Computed values

According to HSE06, tetrafluorogermane (No. 217) has a calculated E_g^dir of 8.37 eV.